Calculated properties

the gas-phase ion-pair formation e⁻ + SiMe3Br → SiMe2Br⁺ + CH3⁻ + e⁻ by B2GP-PLYP-D3(BJ)//ωB97X-D3(BJ) (remark: not checked against measurements) -> thermochemical threshold energy at 0 K 10.53 eV
amorphous SiO2 with 4.1 OH/nm², band of the Si-O stretch of OH bonded to Hf and Si (mixed with the motion of the slab's own bonds; one mode per cell) at the reacting site before the step O-H* + (O)2HfCl2* → (O)3HfCl* + HCl (earlier: HfCl4 binds at O-H and loses Cl as HCl, then the grafted group loses Cl as HCl to another O-H), 1.5 nm² cell by rev-vdW-DF2 (remark: not checked against measurements; one small patch, and a learned potential made the glass) -> infrared intensity (per cell, field normal to the surface) 39 km/mol
C2H4 adsorption complex on clean Ta(110), coverage 0.81 per nm², intact by r²SCAN+rVV10 (remark: at best metastable, as a reacted form is lower in r2SCAN+rVV10) -> deformation energy of the surface 0.09 eV, deformation energy of the adsorbate 3.10 eV, interaction energy of the deformed adsorbate and surface -5.69 eV, nonlocal dispersion term of the adsorption energy -0.31 eV, zero-point energy change on adsorption -0.06 eV, highest harmonic wavenumber of the adsorbate 3018 cm-1
gas-phase dissociation InMe2Br⁻ → InMe2 + Br⁻ by ωB97M-V//ωB97X-D3(BJ) (remark: not checked against measurements) -> dissociation energy at 0 K 1.41 eV
Ga in place of one Si atom in the top plane of the Ru/Si-terminated CsCl-type RuSi(110) surface by r²SCAN+rVV10 on rescaled rev-vdW-DF2 geometries (remark: the same calculation in rev-vdW-DF2 missed its lab check on pure metals) -> substitution energy (Ga taken from gaseous GaH3 minus 3/2 H2, Si returned to solid Si) -1.61 eV, segregation energy (from the like site 4.2 Å deep, negative if this site is favored) -0.44 eV
a-InGaZnO4 model prepared by cooling at 270 K/ps, Zn atom (neighbours O at 1.89, 1.90, 1.95 and 2.27 Å; nearest metal Zn at 2.97 Å; 2.9 Å from the defect) at interstitial H (charge +1; as a hydroxyl; nearest metals Ga at 2.4 Å, Zn at 2.5 Å, Zn at 2.6 Å, In at 2.9 Å and Zn at 2.9 Å) by DFT (r2SCAN) (remark: such values missed their lab check; a learned potential made the glass; includes a lasting rearrangement of the glass) -> quadrupole coupling C_Q of ⁶⁷Zn 40.5 MHz, field-gradient asymmetry η 0.39
3C-SiC (F-43m) containing 3.0×10²¹ cm⁻³ of substitutional B_C (6.25% of the C sublattice), periodic array of neutral dopants, at the undoped r2SCAN lattice, no spin-orbit coupling by TASK on r²SCAN geometries (remark: the same calculation in HSE06 missed its lab check) -> theoretical change in the band gap (undoped host with as many holes in jellium) 0.082 eV, optical effective mass (undoped host with as many holes in jellium) 0.704 m_e, unscreened plasma energy (undoped host with as many holes in jellium) 2.43 eV
acetylacetone (enol) adsorbed on fluorinated anatase TiO2(101), with 5.2 terminal F and 5.2 bridging F per nm², coverage 0.86 per nm², intact by HSE06-D3//r²SCAN+rVV10 (remark: not checked against measurements; a bond of the surface opens) -> adsorption energy (negative if bound) -0.58 eV
one adsorbed Pt atom at a B-type step (triangular, {111}-like step face) on Pt(111) by r²SCAN+rVV10 (remark: this method missed its lab check on barriers; the slab's magnetism may be an artefact) -> hopping barrier on the upper terrace 0.317 eV, hopping barrier along the step's foot 0.753 eV, barrier for descending the step by a hop, from its upper edge 0.761 eV, Ehrlich-Schwoebel barrier by a hop (descent saddle less terrace saddle) 0.222 eV, barrier for descending the step by exchange, from its upper edge 0.713 eV, Ehrlich-Schwoebel barrier by exchange (descent saddle less terrace saddle) 0.175 eV
hydroxylated m-ZrO2(-111) at a bridging OH coverage of 4.5 nm⁻², B atom (in B2H6; bonded to 4 H, and to Zr of the surface) of reacted B2H6 (rearranged), coverage 0.75 per nm² by PBEsol ΔSCF on r²SCAN+rVV10 geometries (remark: not checked against measurements; other products may be lower) -> core-level B 1s binding-energy shift (relative to B bonded to 4 H and B in gaseous B2H6) -3.43 eV
α-Al2O3, Zr substitutional on Al, charge -1, spin 1, about C3 symmetry, nucleus: Zr with 6 O at 2.12 to 2.23 Å, part of the defect and with the most spin by DD-PBE0 on HSE06 geometries (remark: hardly checked against measurements for such a metal; the orbital term is left out, and may be large; the isotropic part lacks core polarization) -> axial ⁹¹Zr hyperfine coupling b (A∥ = a + 2b) 8.78 MHz
clean (100)-oriented TiN surface, reaction MoF6 → MoF5* + F* at a full inhibitor layer of aniline (bound by aniline → C6H6N* + ½ H2; 4.5 per nm²), 1.78 nm² cell by rev-vdW-DF2//r²SCAN+rVV10 (remark: not checked against measurements; the top may be a constrained point on the way into the layer) -> transition-state energy (relative to the separated reactants) 0.81 eV, shift of the transition-state energy by the inhibitor (inhibited less uninhibited surface, each at its best site) 4.43 eV